Simulation summary

[rev-vdW-DF2//r2SCAN+rVV10] otherwise clean GaP(110), reaction Ga(C2H5)2* → GaC2H5* + H* + C2H4(g) (β-hydride elimination; the group's β H atom goes to a surface Ga atom that is three or more bonds from its site) at two bonded surface atoms (Ga-H and P-Ga(C2H5)2), simulation cell of area 1.25 nm² (remark: not checked against measurements): reaction energy to the separated products = 1.27 eV, reaction energy with the products still adsorbed = 0.70 eV, energy cost of releasing the product molecule from the surface into the gas phase = 0.57 eV
[r2SCAN+rVV10] amorphous SiOₓ with x = 1.75 (modelled as Si40O70), reaction Si-Si + HBr → Si-Br + H-Si of one molecule with one Si-Si bond, at one 2.38 Å bond picked as typical, with the attacked Si bonded to 3 O and 1 Si, and the leaving Si to 3 O and 1 Si at angles of 107°, 108° and 118° to the bond (remark: this method missed its lab check on reaction energies; the glass is a bond-switching model): overall reaction energy from the free gas molecule and guest-free glass to the product (negative if downhill) = 0.41 eV
[RPBE//rev-vdW-DF2] reaction H2* + O* → OH* + H* on Si-terminated Mo3Si(110) precovered with 14.8 Si per nm², A = 1.35 nm² (remark: not checked against measurements; the surface itself rearranges; the layer has a lower arrangement that the search missed): ΔE_rxn (species adsorbed separately) = 0.24 eV
[rev-vdW-DF2] reaction HfCp2(NH)Cl* → HfCp2Cl* + NH* on Hf/N-terminated HfN(100) (remark: this method puts whole depositions too far uphill): ΔE_rxn (species adsorbed separately) = 1.04 eV